DFT results

Ge₃Ti₄W in I4/mcm, no. 140 by r2SCAN+SOC => density of electronic states g(E) within roughly 0.4 eV on either side of the Fermi level 0.671 states/eV per atom